Computed values

SnHgCu2Te3Se (space group No. 8), free holes by HSE06 with spin–orbit coupling → peak thermoelectric power factor per relaxation time at 300 K for a thermopower magnitude of 100 μV/K or more 3.8 ×10¹⁰ W/(m K² s), peak thermoelectric power factor per relaxation time at 600 K for a thermopower magnitude of 100 μV/K or more 18 ×10¹⁰ W/(m K² s)
zinc diphosphide (space group No. 33), free holes by r2SCAN with spin–orbit coupling → peak thermoelectric power factor per relaxation time at 300 K for a thermopower magnitude of 100 μV/K or more 26 ×10¹⁰ W/(m K² s)